Calculated properties

## gaseous Ru(allyl)(CO)2, name: (allyl)dicarbonylruthenium
ωB97M-V//ωB97X-D3(BJ) results
remark: not checked against measurements; unsure, as CCSD(T) disagrees
VEA: 1.37 eV
adiabatic electron affinity (AEA): 1.54 eV

## cubic Ir in Fm-3m, #225, cleavage fracture along a (111) sheet of H_i defects, 31.27 H atoms/nm² (2 per primitive in-plane cell), charge-neutral supercell, cleaved between atomic layers 2.22 Å apart
PBEsol on rescaled r²SCAN geometries results
remark: not checked against measurements; the guests by themselves already part the crystal
relaxed work of separation W_sep (both surfaces combined): -0.187 J m-2

## cubic Cu in Fm-3m, #225, randomly distributed substitutional Mo on Cu sites, 5.8 for every 100 sites of the host lattice, starting from ferromagnetic order
PBEsol results
remark: relaxed without spin
average local moment magnitude: 0.00 μ_B
highest absolute value of the atom-resolved magnetic moments mi: 0.00 μ_B

## bare Ag(111) substrate, ordered monolayer of the thiol C7H8S (R-SH → RS* + ½ H2, R = benzyl), grafting density 3.47 molecules/nm², 1 per simulation cell
r²SCAN+rVV10 on rev-vdW-DF2 geometries results
remark: this kind of calculation missed its lab check; without the metal adatoms that real thiolates bind; such changes were mostly too negative
work function shift ΔΦ on coating: -0.85 eV

## the aqueous oxidation of the Si-Si bond of SiH2(NH2)-SiH3 (a cluster model of silicon-rich nitride) by HO2⁻, 3 further explicit waters, etchant at 1 mol/L, multistep oxidation
ωB97M-V/SMD//B3LYP-D4 results
remark: this method missed its lab check
electronic energy ΔE of the prereaction complex referenced to the free reactants: -32.4 kJ/mol
electronic energy of the Si–O bond-forming first transition state with respect to the separated reactants: -27.5 kJ/mol
electronic energy of the first intermediate relative to the separated reactants (with the bond whole): -44.3 kJ/mol
electronic energy of the second transition state relative to the separated reactants (Si-O forms and Si-O breaks): -21.0 kJ/mol
electronic energy of the second intermediate (adduct) relative to the isolated reactants: -62.6 kJ/mol
electronic energy of the third transition state relative to the separated reactants (Si-O forms, Si-Si breaks and O-O breaks): -25.1 kJ/mol

## α-quartz SiO2(0001) with 9.7 geminal silanols per nm², etch step (*O)SiF3 + HF(g) + NH3(g) → *OH + NH3(g) + SiF4(g) (HF breaking the last Si-O back bond, with NH3 as the proton's relay; once the site has reacted with 1 HF), 1.44 nm² cell
HSE06-D3(BJ)//r²SCAN+rVV10 results
remark: not checked against measurements
reaction energy from the separated reactants to the separated products: -0.24 eV
reaction energy to the adsorbed products, referenced to the separated reactants, excluding desorption: -1.32 eV
total desorption energy of both gaseous products: 1.08 eV

## thermal ALD of Co on Co(0001) from Co(acac)2, then (CH3)2NNH2, doses: 10 Pa for 2 s then 100 Pa for 10 s, with 5 s purges, acac: acetylacetonate
a mean-field microkinetic model on r²SCAN+rVV10//rev-vdW-DF2 (worse than guessing on published processes) results
remark: this model missed its lab check; the model has no sink for the precursor's carbon, so any that stays limits growth; the precursor may be bound too weakly, as this method favours another spin; saturation is unsure, as dense layers rebuild the surface; no growth of Co, with solid C favoured; that may be false, as this functional puts deposition too far uphill
net per-cycle Co growth at 100 °C: 0.00 atoms/nm²
net per-cycle Co growth at 200 °C: 0.00 atoms/nm²
net per-cycle Co growth at 300 °C: 0.00 atoms/nm²
net per-cycle Co growth at 400 °C: 0.00 atoms/nm²

## interstitially incorporated Ge in amorphous Ti38B25N37, initial guess: largest voids, structure relaxed, mean across sites
RPBE on r²SCAN geometries results
remark: the same calculation in r2SCAN missed its lab check; a learned potential made the glass; other atoms move most in some hops; single hops understate the barrier to diffusion
lowest single-hop migration barrier: 0.87 eV
saddle-point solution energy of the lowest-barrier hop vs. bulk Ge: 2.76 eV

## the reaction SiH3N(CH3)2* → N(CH3)2* + SiH3* on Si/Ti-terminated Ti5Si3(0001)
RPBE//rev-vdW-DF2 results
remark: not checked against measurements; the program warned about an electronic state
ΔE_rxn (species adsorbed separately): -0.20 eV

## tetragonal ZrSiO4 in I41/amd, #141, substitutional F impurity at the O site neighboring a Zr vacancy, charge 0, spin 1/2, about C1 symmetry, nucleus: Zr with 8 O at 2.13 to 2.28 Å, 4.16 Å from the atom with the most spin
DD-PBE0 on HSE06 geometries results
remark: this charge is never the stable one; the isotropic part lacks core polarization
⁹¹Zr dipolar hyperfine term T (A∥ = a_iso + 2T): -0.14 MHz

## wurtzite GaN in P63mc, B on Ga's site next to P on N's site, charge +1, spin 1/2, about Cs symmetry, nucleus: Ga with 3 N at 1.92 to 1.93 Å and 1 P at 2.25 Å, 2.25 Å from the atom with the most spin, mean of 2 alike
PBEsol on HSE06 geometries results
remark: this charge is never the stable one; the isotropic part lacks core polarization
gallium-69 contact hyperfine constant: -23.2 MHz
dipolar hyperfine coupling T(⁶⁹Ga) (A∥ = A_iso + 2T): 3.14 MHz

## first transition state in the aqueous cleavage of the Si-H bond of Si-H on the dimer of a nine-atom cage cut from Si(100) and capped with H (a cluster model of silicon) by F⁻, 3 further explicit waters, etchant at 1 mol/L, associative path; at this point: Si-F forms
B3LYP-D4/C-PCM results
length of the Si–H bond to the leaving group: 1.483 angstrom
absolute value of the imaginary frequency: 114 cm^-1
length of the forming Si–F bond: 2.249 angstrom
angle of the bond being formed to the leaving-group bond: 78 degrees

## HCOOH(ads) → COOH(ads) + H(ads) on acetylacetonate-covered Rh(111) (1.3 ligands/nm²), 1.57 nm² cell, acac: acetylacetonate
harmonic transition-state theory on RPBE//rev-vdW-DF2 results
log10(k1/s⁻¹), forward step, T = 200 °C: 6.2
log10(k1/s⁻¹), forward step, T = 300 °C: 7.3
log10(k1/s⁻¹), forward step, T = 400 °C: 8.1
300 °C reverse rate constant per site at unit coverages, log10(k/s⁻¹): 1.7

## theta-Al2O3, substitutional N impurity at the O site neighboring an interstitial H atom, charge 0, at a 3-fold site of O, Cs symmetry, local vibrational mode: the 2nd highest of 2, a bend or wag of H across its bond to N
r²SCAN results
remark: may lie within the host's longitudinal optical band
harmonic wavenumber shift Δν for ¹⁵N-for-¹⁴N substitution at the defect's nitrogen atom: -4.7 cm^-1

## amorphous GaZnO_x (Ga/Zn = 1/2), Ga atom (neighbours O at 1.80, 1.84, 1.85 and 1.85 Å; nearest metal Ga at 3.09 Å), melt-quench model no. 7, without defects
HSE06 ΔSCF on r²SCAN geometries results
remark: not checked against measurements; a learned potential made the glass
Ga 2p binding energy relative to the average for gallium in the defect-free film: -0.09 eV

## NF3 adsorbed on the clean Ta(110) surface, adsorbed without dissociation, 0.81/nm²
r²SCAN+rVV10 results
remark: at best metastable, as a reacted form is lower in r2SCAN+rVV10
q_ads (Bader, net): -0.20 e
work function change upon adsorption: -0.25 eV

## a-In–Ga–Zn–O with cation ratio In:Ga:Zn = 1:1:4, O atom (of those within 4 Å) whose 1s level changes most at an O vacancy (charge 0)
HSE06 ΔSCF on r²SCAN geometries results
remark: not checked against measurements; a learned potential made the glass; some sites may ionize in a larger cell; some sites include a lasting rearrangement of the glass
average O 1s chemical shift from the mean oxygen binding energy in the defect-free film (25 sites): 0.01 eV
O 1s binding energy minus its mean over O atoms in the defect-free film, lowest of 25 sites: -0.62 eV
highest of 25 site-resolved oxygen 1s binding-energy shifts, with the oxygen mean in the defect-free film taken as zero: 0.73 eV
O 1s XPS BE shift variability between sites (1 SD, n = 25): 0.37 eV
ΔBE(O 1s) vs. the defect-free film's O mean, avg. of the 5 sites bonded to 1 Ga + 3 Zn: 0.14 eV
ΔBE(O 1s) vs. the defect-free film's O mean, avg. of the 3 sites bonded to 2 In + 2 Zn: 0.29 eV

## O diffusion along the Σ19 (116)[1-10] symmetric tilt grain boundary in bcc Mo
RPBE results
remark: the same calculation in r2SCAN missed its lab check
energy change on segregation from the lowest-energy site in bulk Mo (negative if energetically favourable): -2.53 eV

## alpha-Ti in P63/mmc, #194, Pd-vacancy complex, in the most stable geometry along its diffusion pathway
RPBE results
remark: a rival form or path lies close; the same calculation in PBEsol missed its lab check
P_min, lowest principal value of the elastic dipole tensor Pij (P > 0 for expansion): -9.2 eV
intermediate eigenvalue of the elastic dipole tensor (positive for lattice expansion): -7.3 eV
maximum eigenvalue of the elastic dipole tensor Pij (positive = expansive): -4.4 eV

## a-In–Ga–Zn–O with cation ratio In:Ga:Zn = 2:1:3, O atom (neighbours Ga at 1.84 Å (which has 4 O), In at 2.13 Å (5 O), In at 2.15 Å (5 O); 2.36 Å from the defect) at an O vacancy (charge 0; the missing O was bonded to 1 In, 1 Ga and 2 Zn; nearest metals Zn at 1.6 Å, Zn at 1.6 Å, In at 2.0 Å, Ga at 2.3 Å and Zn at 3.3 Å), 1 eV smearing, energy calibration from the experimental ZnO peak position
r²SCAN with a full core hole results
remark: such values missed their lab check; a learned potential made the glass
O K-edge onset energy (σ = 0.25 Mb): 531.83 eV
O K-edge absorption centroid position in the 528–548 eV window: 538.37 eV
energy position of peak 1 of 2 in the O K-edge X-ray absorption near-edge structure: 533.0 eV
O K-edge absorption peak energy (2nd of 2 peaks): 534.8 eV

## gas-phase reaction Mo(cyclo[CH2CHCHCHCHCHCH])(CO)2 + Si(OH)(OSiH3)3 → MoH(OSi(OSiH3)3)(cyclo[CH2CHCHCHCHCHCH])(CO)2, second reactant: a molecular model of a lone silanol; surface modeled: silica
ωB97X-D3(BJ) results
remark: the path may end in a higher isomer of the product
ΔS_rxn at 298 K and 1 bar: -224.1 J/(mol K)
zero-point energy correction to the reaction enthalpy: -0.3 kJ/mol

## β-Si3N4(0001) surface terminated with 6.0 NH2 and 6.0 NH per nm², band of the rock of NH2 bonded to Si (mixed with the wag of NH2 bonded to Hf and Si; the higher in wavenumber of 2 such; 2 modes per cell) at the reacting site after the step N-H* + HfBr4 → N-HfBr3* + HBr, cell area 1.5 nm²
r²SCAN+rVV10 results
remark: not checked against measurements; the product may have lower forms
out-of-plane IR intensity per cell: 38 km/mol

## the gas-phase ion-pair formation e⁻ + NbF5(NHMe2) → NbF5⁻ + HNMe2⁺ + e⁻
r²SCAN-D4//ωB97X-D3(BJ) results
remark: not checked against measurements
thermochemical onset at 0 K: 7.75 eV

## gas-phase reaction MoH2Cp2 + cyclo[NHSiH2NHSiH2] → MoH(cyclo[NSiH2NHSiH2])Cp2 + H2, second reactant: a molecular model of a silazane ring of two Si; surface modeled: silicon nitride
transition-state theory with Eckart tunneling on ωB97M-V//ωB97X-D3(BJ) results
remark: not checked against measurements; a structure keeps a stray imaginary mode
base-10 logarithm of the high-pressure-limit probability of reaction per collision at 100 °C: -38.4
base-10 logarithm of the high-pressure-limit probability of reaction per collision at 200 °C: -31.5
base-10 logarithm of the high-pressure-limit probability of reaction per collision at 300 °C: -27.0
base-10 logarithm of the high-pressure-limit probability of reaction per collision at 400 °C: -23.8